Q: What does DFT-r2SCAN give for Sn2Au3 [Fdd2]?
A: The atomic volume is 21.2 A^3/atom.

Q: What does DFT-PBEsol give for CuScBaSe3 [P2_1/m]?
A: The atomic volume is 24.1 A^3/atom.